First-principles data

At the DFT-PBEsol level, the (11$\bar{2}$0) facet of Ni-Cu compound NiCu$_{3}$ in R$\bar{3}$m, No. 166 (5.0 Å thin film) shows a surface formation energy of 2.19 J m-2.